First-principles data

[Meep, on r2SCAN] Ag3Au2 (P-1): ER of the wire-grid polarizer (WGP) at 193 nm = 10.0 dB, 193 nm transmittance as a wire-grid polarizer = 23 %
[HSE06] 8H-SiC: calculated Eg (direct) = 3.85 eV; vs experimental value: SiC (3C, F-43m): smallest direct gap = 6.0 eV (298 K)
[RPBE against the same mixture relaxed again] Bi2TiO5 (No. 36), compare: mixture: ΔE_RPBE vs. competing-phase mixture = -50 meV atom⁻¹
[r²SCAN] OsIr3 (No. 221), (2 2 1) facet: work function = 5.12 eV
[phonons alone in PBEsol, with the spins held in order, at 300 K] Fe13Ge3 (No. 221): phonon-limited electron mean free path at 300 K = 6.7 nm, phonon-limited electrical resistivity at 300 K = 31.24 μΩ·cm
[PBEsol] Ni4Zn3Si (P4/mmm): ρ(300 K) for 8 nm × 8 nm wire = 22.2 μΩ·cm
[HSE06] Cd2FeSbO6 (No. 14): calculated Eg (direct) = 3.29 eV, calculated E_gap with SO coupling = 3.29 eV
[r²SCAN] InNb3N4 (Pm-3m): mean absorption cross section per unit volume of a small sphere in water at wavelengths from 400 to 700 nm = 41.1 μm² per μm³
[r2SCAN+rVV10 with independent particles and HSE06's gap, at long wavelengths] GaAlN2 (No. 33): IPA birefringence Δn(0) in the static limit = 0.031, static refractive index in the independent-particle approximation = 2.11
[r²SCAN] Ti3TaN (No. 6), (1 1 -1) facet: surface energy per unit area = 2.24 J/m2
[r2SCAN+rVV10] Cd3TeSe2 (P3m1): net spin moment = 0.00 μB/atom
[r2SCAN+rVV10] CdI2-type HfSe2: D_calc = 7.38 g/cm3, E_compound − E_competing phases = -212 meV atom⁻¹, cohesive energy Ec = 5.58 eV/atom; vs experimental value: density = 7.46 g/cm³
[r²SCAN] Sc5W2C7 (No. 65): net spin moment = 0.00 μB/atom
[Boltzmann equation in the hybrid HSE06] Mn3(BO3)2 (No. 58) (remark: without scattering by spins): lattice thermal conductivity anisotropy κ_max/κ_min at 300 K (HSE06) = 1.12, smallest principal value of the lattice thermal conductivity tensor at 300 K (HSE06) = 3.39 W m-1 K-1, orientationally averaged κph at T = 300 K from the BTE with HSE06 force constants = 3.64 W m-1 K-1
[HSEsol] pyrochlore La2Hf2O7 (Fd-3m): clamped-ion dielectric permittivity ε(∞) = 4.11, lowest zone-center optical phonon frequency = 55 1/cm, maximum zone-center phonon frequency with LO-TO splitting = 775 1/cm
[HSE06 with spin-orbit coupling where it matters, at 300 K] Sb2AsS2 (No. 12), carriers: electrons: m*_DOS,e (HSE06) = 0.44 m_e
[r2SCAN+rVV10] MgCd4Se5 (No. 82): shear modulus = 15 GPa, modulus of elasticity in tension = 41 GPa
[HSE06] calcium ferrite-type MgAl2O4 (No. 62): calculated bandgap energy = 7.18 eV
[r2SCAN+rVV10] SiTe (R3m): calculated bandgap energy = 0.00 eV; vs experimental value: SiTe (amorphous): optical gap = 1.24 eV (mobility edge to mobility edge transition, pump-probe reflectivity)
[r²SCAN] Pt2AgGa (No. 123): ωp,a = 3.13 eV, plasma frequency along the b axis = 3.13 eV, unscreened plasma frequency along c = 3.61 eV
[r2SCAN+U] cubic ZrV2O7 (No. 205), gap: HSE06, wavelength: 248, thickness: 500: calculated Kane energy parameter of the lowest vertical band-to-band transition = 0.00 eV
[isotropic Eliashberg theory in r2SCAN] TiP-type HfP: isotropic Eliashberg Tc = 0.0 K
[r2SCAN+rVV10] Sc5In2Bi2 (Cmce): heat of formation = -0.68 eV/atom
[r²SCAN] ScTi2N3 (No. 139): heat of formation = -1.98 eV/atom